Task: estimate the HSEsol result for the hafnium boride Hf₃B₄ in Immm.
Answer: theoretical band gap 0.00 eV

Q: What does r2SCAN give for Ti₂I₅Br in Amm2 (+3% biaxial (001) strain at constant perpendicular cell length)?
A: The theoretical band gap is 0.54 eV.

Task: estimate the GW (G₀W₀@PBE) result for Sc₂In₂P₃F₃ in C2 (+3% strain along the [010] axis, no transverse cell relaxation).
Answer: theoretical band gap 1.30 eV

Task: estimate the PBEsol result for Co₄Sb₄SeS₃ in R3 (using the Ir₄Sb₄SeS₃ cell parameters).
Answer: theoretical band gap 0.43 eV